Simulation summary

| compound | space group | theory | energy of formation [eV per atom] |
|---|---|---|---|
| orthorhombic LiAc2BiS5 | No. 36 | r2SCAN | -1.78 |
| rhombohedral Rb4BiNp3S8 | No. 166 | r2SCAN+rVV10 | -1.68 |
| Fe2RhIr3 | Cmcm | r2SCAN | -0.12 |
| IrGa2Ge | Cmcm | r2SCAN | -0.24 |
| tetragonal Ba2Ga3Al4Ge | No. 115 | r2SCAN | -0.41 |
| tetragonal ordered Zr0.5Ti0.5Al | No. 123 | r2SCAN | -0.46 |
| trigonal CsNpPuCl6 | No. 163 | r2SCAN+U | -2.34 |
| triclinic K2Fe(SO4)2·2H2O | No. 2 | r2SCAN+U | -1.66 |
| triclinic C16H28Cl6MnN4 | No. 2 | r2SCAN+rVV10 | -0.36 |
| orthorhombic LaRu2Al10 | No. 63 | r2SCAN | -0.56 |
| orthorhombic Cu2HfGe | No. 63 | r2SCAN | -0.32 |
| orthorhombic CaAuScTe3 | No. 63 | r2SCAN+rVV10 | -1.17 |
| cubic IrPSe | No. 198 | r2SCAN | -0.74 |
| trigonal Ba3Al2ZrO8 | No. 164 | r2SCAN | -3.31 |
| NaFeVTe3 | P21/m | r2SCAN | -0.55 |
| monoclinic PtAg2Au6 | No. 12 | r2SCAN | -0.03 |
| orthorhombic CsCaInSe3 | No. 63 | r2SCAN+rVV10 | -1.50 |
| monoclinic Cs4AuH2Cl | No. 10 | r2SCAN+rVV10 | -0.77 |
| monoclinic Na3LiCuTeO6 | No. 5 | r2SCAN | -1.58 |
| trigonal In2WO4 | No. 164 | r2SCAN+U | -1.59 |
| hexagonal URuGa | No. 189 | r2SCAN | -0.46 |
| orthorhombic Mg6PdAu5 | No. 71 | r2SCAN | -0.63 |
| rhombohedral In6SnCl8 | No. 148 | r2SCAN+rVV10 | -1.00 |
| Cs3BiSe3 | P213 | r2SCAN+rVV10 | -1.15 |